First-principles data

When Sr6MgRu2O12 (C2/m) is calculated with r2SCAN shifted to the HSE06 gap, the calculated absorption onset relative to the band gap is 0.06 eV, the lowest photon energy with direct absorption coefficient α_dir ≥ 10 μm⁻¹ is 2.72 eV, the α at 589 nm (direct transitions only) is 0.00 per μm and the maximum theoretical PV efficiency for a 0.5-micrometer-thick absorber (direct absorption only) is 9.6 %.
When EuY2Se4 (Pnma) is calculated with r2SCAN+rVV10 shifted to the HSE06 gap, the calculated absorption onset relative to the band gap is 0.00 eV, the lowest photon energy with direct absorption coefficient α_dir ≥ 10 μm⁻¹ is 2.63 eV, the α at 589 nm (direct transitions only) is 6.2 per μm and the maximum theoretical PV efficiency for a 0.5-micrometer-thick absorber (direct absorption only) is 28.0 %.
We ran r2SCAN+U+rVV10 shifted to the HSE06 gap on Tl2WCl6 (I4/mmm) and found that its calculated absorption onset relative to the band gap is 1.48 eV, its lowest photon energy with direct absorption coefficient α_dir ≥ 10 μm⁻¹ is 2.75 eV, its α at 589 nm (direct transitions only) is 0.00 per μm and its maximum theoretical PV efficiency for a 0.5-micrometer-thick absorber (direct absorption only) is 5.0 %.
We ran r2SCAN+U+rVV10 shifted to the HSE06 gap on Cr3TeI7 (P3m1) and found that its calculated absorption onset relative to the band gap is 0.42 eV, its lowest photon energy with direct absorption coefficient α_dir ≥ 10 μm⁻¹ is 1.84 eV, its α at 589 nm (direct transitions only) is 16 per μm and its maximum theoretical PV efficiency for a 0.5-micrometer-thick absorber (direct absorption only) is 20.9 %.
When Fr4NpF10 (I4/m) is calculated with r2SCAN shifted to the HSE06 gap, the calculated absorption onset relative to the band gap is 0.00 eV, the lowest photon energy with direct absorption coefficient α_dir ≥ 10 μm⁻¹ is 1.77 eV, the α at 589 nm (direct transitions only) is 0.039 per μm and the maximum theoretical PV efficiency for a 0.5-micrometer-thick absorber (direct absorption only) is 13.7 %.
When CaTi2IrO8 (Cmmm) is calculated with r2SCAN shifted to the HSE06 gap, the calculated absorption onset relative to the band gap is 0.21 eV, the lowest photon energy with direct absorption coefficient α_dir ≥ 10 μm⁻¹ is 1.43 eV, the α at 589 nm (direct transitions only) is 42 per μm and the maximum theoretical PV efficiency for a 0.5-micrometer-thick absorber (direct absorption only) is 27.6 %.
When Cs2PuBr4Cl2 (C2/m) is calculated with r2SCAN+rVV10 shifted to the HSE06 gap, the calculated absorption onset relative to the band gap is 0.03 eV, the lowest photon energy with direct absorption coefficient α_dir ≥ 10 μm⁻¹ is 3.45 eV, the α at 589 nm (direct transitions only) is 0.00 per μm and the maximum theoretical PV efficiency for a 0.5-micrometer-thick absorber (direct absorption only) is 11.7 %.
When Eu2GeSe4 (P21/m) is calculated with r2SCAN+rVV10 shifted to the HSE06 gap, the calculated absorption onset relative to the band gap is 0.12 eV, the lowest photon energy with direct absorption coefficient α_dir ≥ 10 μm⁻¹ is 1.74 eV, the α at 589 nm (direct transitions only) is 28 per μm and the maximum theoretical PV efficiency for a 0.5-micrometer-thick absorber (direct absorption only) is 27.5 %.
When Sr2NpVO6 (P21/c) is calculated with r2SCAN shifted to the HSE06 gap, the calculated absorption onset relative to the band gap is 0.09 eV, the lowest photon energy with direct absorption coefficient α_dir ≥ 10 μm⁻¹ is 2.12 eV, the α at 589 nm (direct transitions only) is 8.6 per μm and the maximum theoretical PV efficiency for a 0.5-micrometer-thick absorber (direct absorption only) is 21.4 %.
We ran r2SCAN shifted to the HSE06 gap on YbSi2O2N2 (P1) and found that its calculated absorption onset relative to the band gap is 0.05 eV, its lowest photon energy with direct absorption coefficient α_dir ≥ 10 μm⁻¹ is 3.54 eV, its α at 589 nm (direct transitions only) is 0.00 per μm and its maximum theoretical PV efficiency for a 0.5-micrometer-thick absorber (direct absorption only) is 14.9 %.
We ran r2SCAN shifted to the HSE06 gap+SOC on RaSrBiI (R3m) and found that its calculated absorption onset relative to the band gap is 0.09 eV, its lowest photon energy with direct absorption coefficient α_dir ≥ 10 μm⁻¹ is 1.79 eV, its α at 589 nm (direct transitions only) is 15 per μm and its maximum theoretical PV efficiency for a 0.5-micrometer-thick absorber (direct absorption only) is 29.8 %.
When FePtCl6·6H2O (P-1) is calculated with r2SCAN+U+rVV10 shifted to the HSE06 gap, the calculated absorption onset relative to the band gap is 0.00 eV, the lowest photon energy with direct absorption coefficient α_dir ≥ 10 μm⁻¹ is 3.76 eV, the α at 589 nm (direct transitions only) is 0.00 per μm and the maximum theoretical PV efficiency for a 0.5-micrometer-thick absorber (direct absorption only) is 4.9 %.
When Ca2Mo3O8 (P-1) is calculated with r2SCAN+U shifted to the HSE06 gap, the calculated absorption onset relative to the band gap is 0.27 eV, the lowest photon energy with direct absorption coefficient α_dir ≥ 10 μm⁻¹ is 3.89 eV, the α at 589 nm (direct transitions only) is 4.7 per μm and the maximum theoretical PV efficiency for a 0.5-micrometer-thick absorber (direct absorption only) is 21.1 %.
When PtGeSe3 (C2/m) is calculated with r2SCAN+rVV10 shifted to the HSE06 gap, the calculated absorption onset relative to the band gap is 0.65 eV, the lowest photon energy with direct absorption coefficient α_dir ≥ 10 μm⁻¹ is 2.55 eV, the α at 589 nm (direct transitions only) is 1.9 per μm and the maximum theoretical PV efficiency for a 0.5-micrometer-thick absorber (direct absorption only) is 18.5 %.
We ran r2SCAN shifted to the HSE06 gap on Cr3RhS6 (R-3) and found that its calculated absorption onset relative to the band gap is 0.00 eV, its lowest photon energy with direct absorption coefficient α_dir ≥ 10 μm⁻¹ is 1.47 eV, its α at 589 nm (direct transitions only) is 36 per μm and its maximum theoretical PV efficiency for a 0.5-micrometer-thick absorber (direct absorption only) is 33.2 %.
We ran r2SCAN shifted to the HSE06 gap on La4Cu6MnS10 (P-1) and found that its calculated absorption onset relative to the band gap is 0.22 eV, its lowest photon energy with direct absorption coefficient α_dir ≥ 10 μm⁻¹ is 2.97 eV, its α at 589 nm (direct transitions only) is 0.00 per μm and its maximum theoretical PV efficiency for a 0.5-micrometer-thick absorber (direct absorption only) is 7.7 %.
We ran r2SCAN+rVV10 shifted to the HSE06 gap on Ge4Te3Se (P2/c) and found that its calculated absorption onset relative to the band gap is 0.13 eV, its lowest photon energy with direct absorption coefficient α_dir ≥ 10 μm⁻¹ is 0.98 eV, its α at 589 nm (direct transitions only) is 140 per μm and its maximum theoretical PV efficiency for a 0.5-micrometer-thick absorber (direct absorption only) is 17.3 %.
When Na2NiS2 (Cmc21) is calculated with r2SCAN shifted to the HSE06 gap, the calculated absorption onset relative to the band gap is 0.56 eV, the lowest photon energy with direct absorption coefficient α_dir ≥ 10 μm⁻¹ is 3.20 eV, the α at 589 nm (direct transitions only) is 0.00 per μm and the maximum theoretical PV efficiency for a 0.5-micrometer-thick absorber (direct absorption only) is 4.0 %.
We ran r2SCAN+U shifted to the HSE06 gap on TlFe3F9 (Amm2) and found that its calculated absorption onset relative to the band gap is 0.09 eV, its lowest photon energy with direct absorption coefficient α_dir ≥ 10 μm⁻¹ is 3.39 eV, its α at 589 nm (direct transitions only) is 0.19 per μm and its maximum theoretical PV efficiency for a 0.5-micrometer-thick absorber (direct absorption only) is 6.3 %.
When BiSc2RuO8 (Cmmm) is calculated with r2SCAN shifted to the HSE06 gap, the calculated absorption onset relative to the band gap is 0.00 eV, the lowest photon energy with direct absorption coefficient α_dir ≥ 10 μm⁻¹ is 2.46 eV, the α at 589 nm (direct transitions only) is 2.9 per μm and the maximum theoretical PV efficiency for a 0.5-micrometer-thick absorber (direct absorption only) is 30.4 %.
We ran r2SCAN+rVV10 shifted to the HSE06 gap on LiTlSm2S4 (Cmcm) (remark: 4f levels left out) and found that its calculated absorption onset relative to the band gap is 0.30 eV, its lowest photon energy with direct absorption coefficient α_dir ≥ 10 μm⁻¹ is 3.39 eV, its α at 589 nm (direct transitions only) is 0.00 per μm and its maximum theoretical PV efficiency for a 0.5-micrometer-thick absorber (direct absorption only) is 10.0 %.
When orthorhombic HgO is calculated with r2SCAN+rVV10 shifted to the HSE06 gap, the calculated absorption onset relative to the band gap is 0.54 eV, the lowest photon energy with direct absorption coefficient α_dir ≥ 10 μm⁻¹ is 3.72 eV, the α at 589 nm (direct transitions only) is 0.00 per μm and the maximum theoretical PV efficiency for a 0.5-micrometer-thick absorber (direct absorption only) is 4.3 %.
When La2AgCuO2S2 (P-4m2) is calculated with r2SCAN shifted to the HSE06 gap, the calculated absorption onset relative to the band gap is 0.06 eV, the lowest photon energy with direct absorption coefficient α_dir ≥ 10 μm⁻¹ is 3.59 eV, the α at 589 nm (direct transitions only) is 0.00 per μm and the maximum theoretical PV efficiency for a 0.5-micrometer-thick absorber (direct absorption only) is 8.9 %.
We ran r2SCAN+rVV10 shifted to the HSE06 gap on Tl2AgNp3S8 (Cm) and found that its calculated absorption onset relative to the band gap is 0.05 eV, its lowest photon energy with direct absorption coefficient α_dir ≥ 10 μm⁻¹ is 0.65 eV, its α at 589 nm (direct transitions only) is 16 per μm and its maximum theoretical PV efficiency for a 0.5-micrometer-thick absorber (direct absorption only) is 18.5 %.
When YVSeS3 (P-1) is calculated with r2SCAN+rVV10 shifted to the HSE06 gap, the calculated absorption onset relative to the band gap is 0.28 eV, the lowest photon energy with direct absorption coefficient α_dir ≥ 10 μm⁻¹ is 2.42 eV, the α at 589 nm (direct transitions only) is 0.93 per μm and the maximum theoretical PV efficiency for a 0.5-micrometer-thick absorber (direct absorption only) is 17.8 %.
We ran r2SCAN shifted to the HSE06 gap on open-framework Si (Si24) and found that its calculated absorption onset relative to the band gap is 0.86 eV, its lowest photon energy with direct absorption coefficient α_dir ≥ 10 μm⁻¹ is 2.83 eV, its α at 589 nm (direct transitions only) is 2.6 per μm and its maximum theoretical PV efficiency for a 0.5-micrometer-thick absorber (direct absorption only) is 12.7 %.
When Mg3HgO4 (Cmmm) is calculated with r2SCAN shifted to the HSE06 gap, the calculated absorption onset relative to the band gap is 0.93 eV, the lowest photon energy with direct absorption coefficient α_dir ≥ 10 μm⁻¹ is 3.83 eV, the α at 589 nm (direct transitions only) is 0.00 per μm and the maximum theoretical PV efficiency for a 0.5-micrometer-thick absorber (direct absorption only) is 3.7 %.
We ran r2SCAN+rVV10 shifted to the HSE06 gap on SrAs2S4 (P1) and found that its calculated absorption onset relative to the band gap is 0.10 eV, its lowest photon energy with direct absorption coefficient α_dir ≥ 10 μm⁻¹ is 2.75 eV, its α at 589 nm (direct transitions only) is 0.00 per μm and its maximum theoretical PV efficiency for a 0.5-micrometer-thick absorber (direct absorption only) is 17.5 %.
We ran r2SCAN shifted to the HSE06 gap on SrGaSnH (P3m1) and found that its calculated absorption onset relative to the band gap is 0.36 eV, its lowest photon energy with direct absorption coefficient α_dir ≥ 10 μm⁻¹ is 1.86 eV, its α at 589 nm (direct transitions only) is 18 per μm and its maximum theoretical PV efficiency for a 0.5-micrometer-thick absorber (direct absorption only) is 20.5 %.
We ran r2SCAN+rVV10 shifted to the HSE06 gap on C14H10O2N2Cl2 (P-1) and found that its calculated absorption onset relative to the band gap is 0.12 eV, its lowest photon energy with direct absorption coefficient α_dir ≥ 10 μm⁻¹ is 2.74 eV, its α at 589 nm (direct transitions only) is 0.00 per μm and its maximum theoretical PV efficiency for a 0.5-micrometer-thick absorber (direct absorption only) is 8.0 %.
When Na3PaI2Cl6 (C2/m) is calculated with r2SCAN shifted to the HSE06 gap+SOC, the calculated absorption onset relative to the band gap is 0.10 eV, the lowest photon energy with direct absorption coefficient α_dir ≥ 10 μm⁻¹ is 3.07 eV, the α at 589 nm (direct transitions only) is 0.31 per μm and the maximum theoretical PV efficiency for a 0.5-micrometer-thick absorber (direct absorption only) is 19.9 %.
We ran r2SCAN shifted to the HSE06 gap+SOC on Sr2BiSbS5 (Cmc21) and found that its calculated absorption onset relative to the band gap is 0.81 eV, its lowest photon energy with direct absorption coefficient α_dir ≥ 10 μm⁻¹ is 1.51 eV, its α at 589 nm (direct transitions only) is 14 per μm and its maximum theoretical PV efficiency for a 0.5-micrometer-thick absorber (direct absorption only) is 2.2 %.